Calculated properties

rev-vdW-DF2 run on fully passivated Si(100)-2×1 with one NH2 on each dimer atom along one side of the row and one H on each along the other, band of the Si-H stretch of SiH bonded to three Si (one mode per cell) at the reacting site before the step N-H* + SiMe3(NMe2) → N-SiMe3* + HNMe2, 1.2 nm² cell finished: harmonic wavenumber = 2047 cm-1
PBEsol + Landauer transport run on the Σ3 (112)[1-10] symmetric tilt grain boundary in rock-salt ZrN (remark: the same calculation in r2SCAN missed its lab check on pure metals' clean boundaries) finished: specific resistance = 1.47 fΩ m², mean electron reflection probability = 62.7 %, Landauer conductance per area = 0.4263 ×10¹⁵ S/m²
transition-state theory on r²SCAN+rVV10 run on amorphous MoO3 with an OH density of 4.1 nm⁻², as a model of native Mo oxide, reaction [C6H5N]H* + MoO2Cl2 → [C6H5N]MoO2Cl* + HCl at a full inhibitor layer of aniline (bound by aniline + OH* → C6H6N* + H2O; 2.7 per nm²), less one molecule per cell,, 1.46 nm² cell, gas at 10 Pa (remark: not checked against measurements; a structure isn't fully relaxed; from a constrained structure, not a true saddle; one patch of a glass that a learned potential made; with estimated vibrations) finished: log10 of the net rate per site in s⁻¹, ignoring competing reactions (250 °C) = -4.9, log10 of the net rate per site in s⁻¹, ignoring competing reactions (400 °C) = -3.8, log10 of the net rate per site in s⁻¹, ignoring competing reactions (550 °C) = -3.1
r²SCAN run on amorphous InGaZnO4, O atom (bonded to 2 Ga and 1 Zn at 1.80 to 1.92 Å), defect-free, quenched sample 8 (remark: such values missed their lab check; a learned potential made the glass) finished: quadrupole coupling C_Q of ¹⁷O = 4.37 MHz, field-gradient asymmetry η = 0.60
ωB97M-V//ωB97X-D3(BJ) run on dissociative (e,2e) reaction of gas-phase GaH(OH) leading to neutral Ga(OH) and the H⁺ ion (remark: not checked against measurements) finished: thermochemical threshold energy at 0 K = 14.44 eV
r²SCAN+rVV10//rev-vdW-DF2 run on elementary step CH3NH* + * → CH3* + NH* on Al-terminated Al3Ta(110) (remark: the same calculation in rev-vdW-DF2 missed its lab check; the program warned about an electronic state) finished: activation barrier from the adsorbed reactant = 2.06 eV
r²SCAN+rVV10//rev-vdW-DF2 run on VF5 (Pnma) (remark: not checked against measurements; has imaginary modes) finished: energy of formation = -3.0 eV/atom; vs observed: formation enthalpy -1481 kJ/mol (orthorhombic)
r²SCAN run on α-quartz SiO2, Pd interstitial defect (Pd_i) finished: Bader charge of the Pd atom (defect charge +2) = 1.13 e, Bader charge of the Pd atom (defect charge +1) = 0.64 e, Bader charge of the Pd atom (defect charge 0) = 0.01 e, Bader charge of the Pd atom (defect charge -1) = -0.48 e, Bader charge of the Pd atom (defect charge -2) = -0.85 e
r²SCAN run on amorphous In2O3, O atom (bonded to 4 In; 2.38 Å from the defect) at an O vacancy holding two H (charge 0; as two H on metals; the missing O was bonded to 4 In; nearest metals In at 2.0 Å, In at 2.2 Å, In at 2.3 Å, In at 2.6 Å and In at 3.7 Å) (remark: not checked against measurements; a learned potential made the glass; with the core hole its sign may differ) finished: initial-state O 1s binding-energy shift (relative to its element's mean in the defect-free film) = 0.04 eV, initial-state O 1s binding-energy shift (relative to the same atom without the defect) = 0.10 eV
ωB97M-V without VV10//ωB97X-D3(BJ) run on gaseous Si(SiMe3)F2, name: difluoro(trimethylsilyl)silicon finished: dipole moment = 3.09 D
harmonic transition-state theory on optB88-vdW//rev-vdW-DF2 run on reaction Si(CH3)2(N(CH3)2)* → N(CH3)2* + Si(CH3)2* on W(110) (remark: the same calculation in rev-vdW-DF2 missed its lab check on barriers) finished: log10 of the forward rate constant in s⁻¹ (200 °C) = 6.7, log10 of the forward rate constant in s⁻¹ (300 °C) = 7.9, log10 of the forward rate constant in s⁻¹ (400 °C) = 8.8, log10 of the backward rate constant in s⁻¹ (300 °C, per site at unit coverages) = 5.9
ωB97M-V//PBE0-D3(BJ) run on gas-phase reaction Al(CH3CH(CH2)CH3)2(Me-amd) → AlH(CH3CH(CH2)CH3)(Me-amd) + CH3C(CH2)CH3, Me-amd: N,N'-dimethylacetamidinate (remark: not checked against measurements) finished: reaction enthalpy at 298 K = 105.6 kJ/mol